First-principles data

Calculations on Cr at the Si position (Cr(Si)) in α-quartz SiO2 (charge -2, spin 2, about C2 symmetry, nucleus: O with 2 Si at 1.60 to 1.61 Å, 3.57 Å from the atom with the most spin, mean of 4 alike) with r2SCAN on HSE06 geometries (remark: in a test radical the isotropic part was over 25% off the all-electron value) yield a ¹⁷O Fermi contact term of -0.87 MHz and an anisotropic ¹⁷O hyperfine coupling constant b (A∥ = a + 2b) of -0.28 MHz.
Calculations on the La–vacancy complex (La(Hf)–V(O)) in monoclinic HfO2 (P21/c, #14) (charge +2, spin 1/2, on the O site with 3 Hf at a mean 2.08 Å, about C1 symmetry, nucleus: O with 2 Hf at 1.98 to 2.17 Å and 1 La at 2.40 Å, 2.39 Å from the atom with the most spin) with HSE06 yield a ¹⁷O Fermi contact term of -40.3 MHz, an anisotropic ¹⁷O hyperfine coupling constant b (A∥ = a + 2b) of -38.9 MHz, a ¹⁷O quadrupole coupling constant of -4.04 MHz, a η of 0.67, a net spin within the atom's Voronoi cell of 0.236 electrons and an atomic s spin population ρs (PAW sphere) of 0.007 electrons.